Computed values

As measured, KI (Fm-3m) has a band gap of 6.17 eV. We ran r2SCANh on NaCl-type KI and found that its calculated bandgap is 5.13 eV. Experimentally, VMoO5 (P4/n) has an optical gap of 0.9 eV (direct allowed extrapolation, lower of two edges, photoacoustic spectroscopy). We ran HSE06 on VMoO5 [P4/n, No. 85] and found that its calculated bandgap is 3.31 eV. We ran HSEsol on NaSmP2S6 [P21/c, No. 14] (remark: 4f levels left out) and found that its calculated bandgap is 3.75 eV. We ran HSE06 on RbBa2P5O15 [Pc, No. 7] and found that its calculated bandgap is 7.11 eV.